| Formula | Case | Method | Remark | Result |
|---|---|---|---|---|
| gas-phase dissociation Ti(iPr)Cl3 → Ti(iPr)Cl2 + Cl | - | PBE0-D3(BJ)//ωB97X-D3(BJ) | not checked against measurements | bond dissociation energy at 0 K 4.22 eV |
| interstitial O at the Σ7 (321)[-111] symmetric tilt grain boundary in CsCl-type RuAl | GB solute coverage = 1.0 atoms nm⁻² | PBEsol + Landauer transport | the same calculation in r2SCAN missed its lab check on pure metals' clean boundaries; may not be converged | specific resistance added to the clean boundary's 0.020 fΩ m²; specific resistance 1.08 fΩ m²; mean electron reflection probability 59.7 %; Landauer conductance per area 0.5506 ×10¹⁵ S/m² |